Experimentally, unstrained TiSi (Pnma) has a band gap of 0 eV (metallic, no gap). When FeB-type TiSi (space group Pnma) (+3% biaxial strain in the (010) plane, other dimensions held) is calculated with DFT-PBE, the computed E_g is 0.00 eV.